Calculated properties

GaAl7Sb7As in Pmm2 / r²SCAN50 (remark: doubtful: it includes the strain energy of another functional's geometry) / energy of mixing from GaAl7As8 and GaAl7Sb8 in the Pmm2 structure 23.98 meV/atom